First-principles data

At the r2SCAN molecular dynamics level, the recoil ejection of O from the surface of amorphous HfO2 with 6.7 OH per nm² (kick along the outward normal to the O atom, which has 3 O-Hf bonds to the surface and lies 3.17 Å below the highest atom, 1.19 nm² cell at 0 K, one trajectory after a recoil of 12.65 eV) (remark: a learned potential made the glass) shows a potential energy gained by the system at time 4.44 fs of 1.35 eV, a potential energy gained by the system at time 9.31 fs of 4.09 eV, a potential energy gained by the system at time 14.03 fs of 6.21 eV, a potential energy gained by the system at time 20.72 fs of 7.68 eV, a potential energy gained by the system at time 28.37 fs of 8.57 eV and a potential energy gained by the system at time 35.28 fs of 8.88 eV.